Q: What does PBEsol give for Hf₀.₅Zr₀.₅O₂:Al (12.5 cat%) in the monoclinic P21/c phase with compensating V_O on 3.12% of sites (in-plane lattice fixed to the polar phase's (111) plane at 0% biaxial strain, most stable orientation of this phase, one Hf₁₄Zr₁₄Al₄O₆₂ special quasirandom structure) (remark: not checked against measurements)?
A: The shortest axis of the pseudocubic unit cell is 5.045 angstrom, the intermediate axis length of the pseudocubic unit cell is 5.103 angstrom and the longest cell edge in the pseudocubic setting is 5.362 angstrom.

Task: estimate the LDA result for tetragonal (P42/nmc) HfO₂ doped with 12.5 at.% Ti (cation basis) (in-plane lattice fixed to the polar phase's (001) plane at +2% biaxial strain, most stable orientation of this phase, one Hf₂₈Ti₄O₆₄ special quasirandom structure) (remark: not checked against measurements; the tetragonal cell is distorted, and is tetragonal only on average).
Answer: shortest axis of the pseudocubic unit cell 4.950 angstrom, intermediate axis length of the pseudocubic unit cell 5.036 angstrom and longest cell edge in the pseudocubic setting 5.259 angstrom

Task: estimate the r2SCAN result for tetragonal (P42/nmc) Hf0.5Zr0.5O2 with Al on 3.12% of the cation sites, Sc on 3.12% of the cation sites and compensating vacancies on 1.56% of the O sites (stress-free, one quasi-random Hf15Zr15AlScO63 cell) (remark: not checked against measurements; the tetragonal cell is distorted, and is tetragonal only on average).
Answer: shortest axis of the pseudocubic unit cell 5.072 angstrom, intermediate axis length of the pseudocubic unit cell 5.083 angstrom and longest cell edge in the pseudocubic setting 5.195 angstrom

Q: What does r2SCAN+rVV10 give for Hf₀.₅Zr₀.₅O₂:Mg (3.12 cat%) in the monoclinic P21/c phase with compensating V_O on 1.56% of sites (in-plane lattice fixed to the polar phase's (111) plane at 0% biaxial strain, most stable orientation of this phase, one Zr₁₆Hf₁₅MgO₆₃ special quasirandom structure) (remark: not checked against measurements; the monoclinic phase is strongly distorted)?
A: The shortest axis of the pseudocubic unit cell is 5.069 angstrom, the intermediate axis length of the pseudocubic unit cell is 5.174 angstrom and the longest cell edge in the pseudocubic setting is 5.383 angstrom.

Task: estimate the LDA result for tetragonal (P42/nmc) ZrO2 with Al on 12.5% of the cation sites and compensating vacancies on 3.12% of the O sites, with the dopants filling adjacent cation planes in turn, normal to the polar phase's a axis (stress-free, Zr28Al4O62 cell) (remark: not checked against measurements).
Answer: shortest axis of the pseudocubic unit cell 5.000 angstrom, intermediate axis length of the pseudocubic unit cell 5.018 angstrom and longest cell edge in the pseudocubic setting 5.091 angstrom

Task: estimate the LDA result for Hf₀.₅Zr₀.₅O₂ in the orthorhombic Pbcn structure (in-plane lattice fixed to the polar phase's (001) plane at 0% biaxial strain, most stable orientation of this phase, one Hf₁₆Zr₁₆O₆₄ special quasirandom structure) (remark: not checked against measurements).
Answer: shortest axis of the pseudocubic unit cell 4.997 angstrom, intermediate axis length of the pseudocubic unit cell 5.198 angstrom and longest cell edge in the pseudocubic setting 5.537 angstrom

Task: estimate the r2SCAN+rVV10 result for monoclinic (P21/c) ZrO2 with Gd on 6.25% of the cation sites and compensating vacancies on 1.56% of the O sites (stress-free, one quasi-random Zr30Gd2O63 cell) (remark: not checked against measurements).
Answer: shortest axis of the pseudocubic unit cell 5.173 angstrom, intermediate axis length of the pseudocubic unit cell 5.234 angstrom and longest cell edge in the pseudocubic setting 5.331 angstrom

Q: What does PBEsol give for tetragonal ZrO₂ (P42/nmc) (on a (111) polar-phase template at -2% epitaxial strain, each phase in its own minimum-energy orientation) (remark: not checked against measurements)?
A: The shortest axis of the pseudocubic unit cell is 5.050 angstrom, the intermediate axis length of the pseudocubic unit cell is 5.052 angstrom and the longest cell edge in the pseudocubic setting is 5.186 angstrom.

Task: estimate the r2SCAN+rVV10 result for polar orthorhombic (Pca21) ZrO2 with Mg on 3.12% of the cation sites and compensating vacancies on 1.56% of the O sites (clamped to the polar phase's (111) plane at +1% biaxial strain, in its own lowest orientation, one quasi-random Zr31MgO63 cell) (remark: not checked against measurements).
Answer: shortest axis of the pseudocubic unit cell 5.083 angstrom, intermediate axis length of the pseudocubic unit cell 5.106 angstrom and longest cell edge in the pseudocubic setting 5.288 angstrom

Task: estimate the r2SCAN+rVV10 result for Lu-Ta co-doped Pbcn Hf₀.₅Zr₀.₅O₂ (12.5 cat.% Lu, 12.5 cat.% Ta) (relaxed lattice parameters and positions (zero stress), one Hf₁₂Zr₁₂Lu₄Ta₄O₆₄ SQS, no configurational averaging) (remark: not checked against measurements).
Answer: shortest axis of the pseudocubic unit cell 4.944 angstrom, intermediate axis length of the pseudocubic unit cell 5.214 angstrom and longest cell edge in the pseudocubic setting 5.709 angstrom

Q: What does r2SCAN give for P21/c monoclinic HfO₂ with 3.12% La and 3.12% Al cation-site substitution and 1.56% compensating O-site vacancies (relaxed lattice parameters and positions (zero stress), one Hf₃₀LaAlO₆₃ SQS, no configurational averaging) (remark: not checked against measurements)?
A: The shortest axis of the pseudocubic unit cell is 5.117 angstrom, the intermediate axis length of the pseudocubic unit cell is 5.172 angstrom and the longest cell edge in the pseudocubic setting is 5.307 angstrom.

Q: What does LDA give for antipolar orthorhombic (Pbca) HfO₂ doped with 3.12 cat.% Mg, charge-compensated by oxygen vacancies on 1.56% of the O sites (relaxed lattice parameters and positions (zero stress), one Hf₃₁MgO₆₃ SQS, no configurational averaging) (remark: not checked against measurements)?
A: The shortest axis of the pseudocubic unit cell is 4.947 angstrom, the intermediate axis length of the pseudocubic unit cell is 5.013 angstrom and the longest cell edge in the pseudocubic setting is 5.169 angstrom.

Task: estimate the LDA result for monoclinic (P21/c) ZrO2 with Gd on 12.5% of the cation sites and Ta on 12.5% of the cation sites (stress-free, one quasi-random Zr24Gd4Ta4O64 cell) (remark: not checked against measurements).
Answer: shortest axis of the pseudocubic unit cell 5.097 angstrom, intermediate axis length of the pseudocubic unit cell 5.212 angstrom and longest cell edge in the pseudocubic setting 5.235 angstrom

Task: estimate the PBEsol result for P42/nmc Sr:HfO₂ (6.25% Sr on the cation sublattice, 3.12% compensating V_O on the O sublattice, dopants filling adjacent (010) cation planes in sequence, indexed in the polar-phase cell) (relaxed lattice, Hf₃₀Sr₂O₆₂ simulation cell) (remark: not checked against measurements; the tetragonal cell is distorted, and is tetragonal only on average).
Answer: shortest axis of the pseudocubic unit cell 5.099 angstrom, intermediate axis length of the pseudocubic unit cell 5.110 angstrom and longest cell edge in the pseudocubic setting 5.110 angstrom

Q: What does r2SCAN give for tetragonal (P42/nmc) ZrO2 with Lu on 6.25% of the cation sites and compensating vacancies on 1.56% of the O sites (clamped to the polar phase's (111) plane at -2% biaxial strain, in its own lowest orientation, one quasi-random Zr30Lu2O63 cell) (remark: not checked against measurements; the tetragonal cell is distorted, and is tetragonal only on average)?
A: The shortest axis of the pseudocubic unit cell is 5.089 angstrom, the intermediate axis length of the pseudocubic unit cell is 5.098 angstrom and the longest cell edge in the pseudocubic setting is 5.221 angstrom.

Q: What does PBEsol give for oxygen-deficient antipolar Pbca Hf₀.₅Zr₀.₅O₂ with cation fractions of 6.25% Y and 3.12% Ti compensated by vacancies at 1.56% of the oxygen positions (relaxed lattice parameters and positions (zero stress), one Zr₁₅Hf₁₄Y₂TiO₆₃ SQS, no configurational averaging) (remark: not checked against measurements)?
A: The shortest axis of the pseudocubic unit cell is 5.032 angstrom, the intermediate axis length of the pseudocubic unit cell is 5.062 angstrom and the longest cell edge in the pseudocubic setting is 5.241 angstrom.

Q: What does LDA give for C-substituted Pbca ZrO₂ (antipolar orthorhombic), C/(all cations) = 3.12% (relaxed lattice parameters and positions (zero stress), one Zr₃₁CO₆₄ SQS, no configurational averaging) (remark: not checked against measurements)?
A: The shortest axis of the pseudocubic unit cell is 4.996 angstrom, the intermediate axis length of the pseudocubic unit cell is 5.037 angstrom and the longest cell edge in the pseudocubic setting is 5.207 angstrom.

Task: estimate the r2SCAN result for tetragonal (P42/nmc) ZrO₂ doped with 6.25 at.% Ge (cation basis) (in-plane lattice fixed to the polar phase's (001) plane at -2% biaxial strain, most stable orientation of this phase, one Zr₃₀Ge₂O₆₄ special quasirandom structure) (remark: not checked against measurements).
Answer: shortest axis of the pseudocubic unit cell 4.952 angstrom, intermediate axis length of the pseudocubic unit cell 5.129 angstrom and longest cell edge in the pseudocubic setting 5.212 angstrom

Q: What does LDA give for tetragonal HfO₂ (P42/nmc) in which aluminum takes 12.5% of the metal sites by successively filling neighboring metal planes normal to the polar phase's c axis and is compensated by vacancies at 3.12% of the oxygen positions (relaxed lattice, Hf₂₈Al₄O₆₂ simulation cell) (remark: not checked against measurements; the tetragonal cell is distorted, and is tetragonal only on average)?
A: The shortest axis of the pseudocubic unit cell is 4.973 angstrom, the intermediate axis length of the pseudocubic unit cell is 5.009 angstrom and the longest cell edge in the pseudocubic setting is 5.120 angstrom.

Task: estimate the r2SCAN result for ZrO₂:Dy (12.5 cat%) in the monoclinic P21/c phase with compensating V_O on 3.12% of sites (relaxed lattice parameters and positions (zero stress), one Zr₂₈Dy₄O₆₂ SQS, no configurational averaging) (remark: not checked against measurements).
Answer: shortest axis of the pseudocubic unit cell 5.199 angstrom, intermediate axis length of the pseudocubic unit cell 5.246 angstrom and longest cell edge in the pseudocubic setting 5.356 angstrom

Task: estimate the r2SCAN result for HfO₂:Gd (12.5 cat%) in the monoclinic P21/c phase with compensating V_O on 3.12% of sites (relaxed lattice parameters and positions (zero stress), one Hf₂₈Gd₄O₆₂ SQS, no configurational averaging) (remark: not checked against measurements).
Answer: shortest axis of the pseudocubic unit cell 5.168 angstrom, intermediate axis length of the pseudocubic unit cell 5.215 angstrom and longest cell edge in the pseudocubic setting 5.329 angstrom

Task: estimate the LDA result for HfO₂ in the tetragonal P42/nmc phase with 3.12% lutetium and 3.12% tantalum substitution on the cation sublattice (relaxed lattice parameters and positions (zero stress), one Hf₃₀LuTaO₆₄ SQS, no configurational averaging) (remark: not checked against measurements).
Answer: shortest axis of the pseudocubic unit cell 5.005 angstrom, intermediate axis length of the pseudocubic unit cell 5.009 angstrom and longest cell edge in the pseudocubic setting 5.105 angstrom

Q: What does r2SCAN give for Hf₀.₅Zr₀.₅O₂:Ba (3.12 cat%) in the monoclinic P21/c phase with compensating V_O on 1.56% of sites (in-plane lattice fixed to the polar phase's (001) plane at -3% biaxial strain, most stable orientation of this phase, one Zr₁₆Hf₁₅BaO₆₃ special quasirandom structure) (remark: not checked against measurements)?
A: The shortest axis of the pseudocubic unit cell is 4.903 angstrom, the intermediate axis length of the pseudocubic unit cell is 5.130 angstrom and the longest cell edge in the pseudocubic setting is 5.431 angstrom.

Task: estimate the r2SCAN+rVV10 result for Ce-substituted Hf₀.₅Zr₀.₅O₂ (monoclinic, P21/c) with a Ce cation fraction of 6.25% (in-plane lattice fixed to the polar phase's (001) plane at -3% biaxial strain, most stable orientation of this phase, one Hf₁₅Zr₁₅Ce₂O₆₄ special quasirandom structure) (remark: not checked against measurements).
Answer: shortest axis of the pseudocubic unit cell 4.915 angstrom, intermediate axis length of the pseudocubic unit cell 5.112 angstrom and longest cell edge in the pseudocubic setting 5.420 angstrom